Simulation summary

Q: What does transition-state theory on optB88-vdW//r²SCAN+rVV10 give for the reaction [CH3S]* + MoCl5 → Cl* + [CH3S]MoCl4 at a full inhibitor layer of methanethiol (bound by MeSH → CH3S* + ½ H2; 7.8 per nm²) on Mo(110) (clean surface) (1.54 nm² cell, gas at 10 Pa) (remark: not checked against measurements; each molecule is taken to wait as the bound ion; from a constrained structure, not a true saddle; the adsorbed precursor is ionized, so this holds only at about one per cell; the separated products may be too high; with estimated vibrations)?
A: The log10 of the net turnover frequency in s⁻¹ at 250 °C, neglecting competing reactions is -8.6, the log10 of the net turnover frequency in s⁻¹ at 400 °C, neglecting competing reactions is -4.1 and the log10 of the net turnover frequency in s⁻¹ at 550 °C, neglecting competing reactions is -1.3.

Task: estimate the transition-state theory on ωB97M-V//r²SCAN+rVV10 result for the reaction SiMe(NMe2)3 → SiC7H21N3(H)* (in which the surface's O-H bond parts, with what it took from the surface in brackets; SiMe(NMe2)3 = tris(dimethylamino)(methyl)silane) on amorphous SiO$_{2}$ surface with an OH density of 4.1 nm⁻² (1.45 nm² cell, gas at 10 Pa) (remark: r2SCAN+rVV10 missed its lab check on sticking probabilities; one patch of a glass that a learned potential made; the adsorbed and transition states count from slightly different forms of the surface; the product can fall back, so it assumes a further step that takes 1 s; the reference surface relaxed to a lower form; the slab has a lower form).
Answer: log10 of the net turnover frequency in s⁻¹ at 150 °C, neglecting competing reactions -0.3, log10 of the net turnover frequency in s⁻¹ at 250 °C, neglecting competing reactions -3.2, log10 of the net turnover frequency in s⁻¹ at 350 °C, neglecting competing reactions -5.1 and log10 of the net turnover frequency in s⁻¹ at 450 °C, neglecting competing reactions -6.6

Task: estimate the transition-state theory on optB88-vdW//r²SCAN+rVV10 result for the reaction MoCl5 → MoCl4* + Cl* at a full inhibitor layer of bis(dimethylamino)dimethylsilane (bound by SiMe2(NMe2)2 → SiC4H12N* + C2H6N*; 1.3 per nm²) on W(110) (clean surface) (1.48 nm² cell, gas at 10 Pa) (remark: not checked against measurements; an unconfirmed saddle; the adsorbed precursor is ionized, so this holds only at about one per cell; the inhibitors move aside, over an unknown barrier; with estimated vibrations).
Answer: log10 of the net turnover frequency in s⁻¹ at 250 °C, neglecting competing reactions 4.1, log10 of the net turnover frequency in s⁻¹ at 400 °C, neglecting competing reactions 4.1 and log10 of the net turnover frequency in s⁻¹ at 550 °C, neglecting competing reactions 4.0

Q: What does transition-state theory on rev-vdW-DF2//r²SCAN+rVV10 give for the reaction N-H* + Ru(EtCp)2 → N-Ru(EtCp)* + EtCpH (Ru(EtCp)2 = bis(ethylcyclopentadienyl)ruthenium) at a full inhibitor layer of butanal (bound by butanal → C4H8O*; 0.9 per nm²) on amorphous Si$_{3}$N$_{4}$ with 4.3 NH$_{2}$ and 4.3 NH per 100 Å² of surface (1.16 nm² cell, gas at 10 Pa) (remark: not checked against measurements; its edge-sharing tetrahedra may be unusually reactive; one patch of a glass that a learned potential made; the slab has a lower form; with estimated vibrations)?
A: The log10 of the net turnover frequency in s⁻¹ at 150 °C, neglecting competing reactions is -19.0, the log10 of the net turnover frequency in s⁻¹ at 250 °C, neglecting competing reactions is -15.6 and the log10 of the net turnover frequency in s⁻¹ at 350 °C, neglecting competing reactions is -13.3.